DFT results

| Compound | Space group | Functional | ΔHf [eV per atom] |
|---|---|---|---|
| CeRu2Si2 | I4/mmm | optB88-vdW | -0.81 |
| La2O2Te | I4/mmm | revPBE+D3 | -3.01 |